Calculated properties

PBEsol predicts that Ag1 Cl5 K4 in R3̄m, no. 166 has an elastic tensor component C13 of 18.37 GPa, an elastic tensor component C33 of 33.06 GPa, an elastic tensor component C44 of 13.79 GPa, a Voigt-Reuss-Hill Poisson ratio ν_VRH of 0.379, a longitudinal sound velocity vl (polycrystalline) of 3.475 km s⁻¹ and an isotropic aggregate VS of 1.533 km s⁻¹.
r2SCAN predicts that Mg1 Ni2 Ta1 in P4/mmm, no. 123 has an elastic tensor component C13 of 69.18 GPa, an elastic tensor component C33 of 172.4 GPa, an elastic tensor component C44 of 51.48 GPa, a Voigt-Reuss-Hill Poisson ratio ν_VRH of 0.294, a longitudinal sound velocity vl (polycrystalline) of 4.599 km s⁻¹ and an isotropic aggregate VS of 2.483 km s⁻¹.
rVV10 gives Cl2 S1 Sr2 in R3̄m, no. 166 an elastic tensor component C13 of 14.43 GPa, an elastic tensor component C33 of 25.79 GPa, an elastic tensor component C44 of 9.39 GPa and a Voigt-Reuss-Hill Poisson ratio ν_VRH of 0.279.
PBEsol predicts that Hg2 S4 Se1 Zn3 in R3m, no. 160 has an elastic tensor component C13 of 45.80 GPa, an elastic tensor component C33 of 127.0 GPa, an elastic tensor component C44 of 20.24 GPa, a Voigt-Reuss-Hill Poisson ratio ν_VRH of 0.342, a longitudinal sound velocity vl (polycrystalline) of 4.024 km s⁻¹ and an isotropic aggregate VS of 1.974 km s⁻¹.
PBEsol predicts that Ga3 In3 N8 Sc2 in P3m1, no. 156 has an elastic tensor component C13 of 106.6 GPa, an elastic tensor component C33 of 247.8 GPa, an elastic tensor component C44 of 53.41 GPa, a Voigt-Reuss-Hill Poisson ratio ν_VRH of 0.324, a longitudinal sound velocity vl (polycrystalline) of 6.367 km s⁻¹ and an isotropic aggregate VS of 3.250 km s⁻¹.
HISS+SOC gives Au1 Cs3 I2 in I4/mmm, no. 139 an elastic tensor component C13 of 2.38 GPa, an elastic tensor component C33 of 21.16 GPa, an elastic tensor component C44 of 2.42 GPa, a Voigt-Reuss-Hill Poisson ratio ν_VRH of 0.288, a longitudinal sound velocity vl (polycrystalline) of 1.868 km s⁻¹ and an isotropic aggregate VS of 1.020 km s⁻¹.
rVV10 predicts that Bi2 Pb1 S4 in R3̄m, no. 166 has an elastic tensor component C13 of 26.32 GPa, an elastic tensor component C33 of 48.47 GPa, an elastic tensor component C44 of 25.19 GPa and a Voigt-Reuss-Hill Poisson ratio ν_VRH of 0.259.
PBEsol predicts that CdZn4SSe4 in R3m has an elastic tensor component C13 of 40.25 GPa, an elastic tensor component C33 of 118.2 GPa, an elastic tensor component C44 of 21.68 GPa, a Voigt-Reuss-Hill Poisson ratio ν_VRH of 0.323, a longitudinal sound velocity vl (polycrystalline) of 4.301 km s⁻¹ and an isotropic aggregate VS of 2.202 km s⁻¹.
PBEsol gives Cu1 O1 S1 Y1 in P4/nmm, no. 129 an elastic tensor component C13 of 67.43 GPa, an elastic tensor component C33 of 131.4 GPa, an elastic tensor component C44 of 32.96 GPa, a Voigt-Reuss-Hill Poisson ratio ν_VRH of 0.306, a longitudinal sound velocity vl (polycrystalline) of 5.358 km s⁻¹ and an isotropic aggregate VS of 2.831 km s⁻¹.
PBEsol predicts that Mn2Ni3Ag in P4/mmm has an elastic tensor component C13 of 143.8 GPa, an elastic tensor component C33 of 207.0 GPa, an elastic tensor component C44 of 105.6 GPa, a maximum local spin moment of 3.233 μ_B and a Voigt-Reuss-Hill Poisson ratio ν_VRH of 0.346.
PBEsol gives SrGa2S4 in I422 an elastic tensor component C13 of 18.96 GPa, an elastic tensor component C33 of 116.7 GPa, an elastic tensor component C44 of 23.03 GPa, a Voigt-Reuss-Hill Poisson ratio ν_VRH of 0.243, a longitudinal sound velocity vl (polycrystalline) of 4.381 km s⁻¹ and an isotropic aggregate VS of 2.554 km s⁻¹.
LDA gives Ag1 O2 Sr1 in P4/mmm, no. 123 an elastic tensor component C13 of 33.51 GPa, an elastic tensor component C33 of 154.8 GPa, an elastic tensor component C44 of 34.63 GPa, a Voigt-Reuss-Hill Poisson ratio ν_VRH of 0.276, a longitudinal sound velocity vl (polycrystalline) of 5.521 km s⁻¹ and an isotropic aggregate VS of 3.069 km s⁻¹.
PBEsol gives I1 K1 O6 Sr2 in R3̄, no. 148 an elastic tensor component C13 of 25.33 GPa, an elastic tensor component C33 of 106.1 GPa, an elastic tensor component C44 of 21.91 GPa, a Voigt-Reuss-Hill Poisson ratio ν_VRH of 0.318, a longitudinal sound velocity vl (polycrystalline) of 4.434 km s⁻¹ and an isotropic aggregate VS of 2.289 km s⁻¹.
PBEsol predicts that Ag1 Mg2 Ni1 in P4/mmm, no. 123 has an elastic tensor component C13 of 75.60 GPa, an elastic tensor component C33 of 92.04 GPa, an elastic tensor component C44 of 64.69 GPa, a Drude plasma energy ħω_p averaged over directions of 6.899 eV, an unscreened plasma energy in the basal plane of 6.791 eV and an intraband plasma frequency ωp (E ∥ c) of 7.109 eV.
LDA predicts that Al1 C2 Zr1 in P4/mmm, no. 123 has an elastic tensor component C13 of 120.8 GPa, an elastic tensor component C33 of 353.9 GPa, an elastic tensor component C44 of 94.96 GPa, a Voigt-Reuss-Hill Poisson ratio ν_VRH of 0.268, a longitudinal sound velocity vl (polycrystalline) of 8.268 km s⁻¹ and an isotropic aggregate VS of 4.653 km s⁻¹.
PBEsol gives B1 La1 N2 in R3̄m, no. 166 an elastic tensor component C13 of 75.37 GPa, an elastic tensor component C33 of 196.3 GPa, an elastic tensor component C44 of 10.36 GPa and a Voigt-Reuss-Hill Poisson ratio ν_VRH of 0.385.